DFT results

| Compound | Space group | Method | Result |
|---|---|---|---|
| Be2GaN2Cl | P-6m2 | DFT-PBE | conduction-band effective mass 0.67 m_0 |
| Ga7InSb8 | P3m1 | PET-MAD-S 1.6+D3(BJ) (machine-learned potential) | stiffness matrix element C44 23.13 GPa; Poisson's ratio (Voigt–Reuss–Hill average) 0.259; calculated Vickers hardness (empirical relation) 4.341 GPa; speed of sound (longitudinal, polycrystalline) 3.967 km s⁻¹; transverse elastic wave velocity in the polycrystal 2.263 km s⁻¹; Debye temperature (elastic) 243.3 K |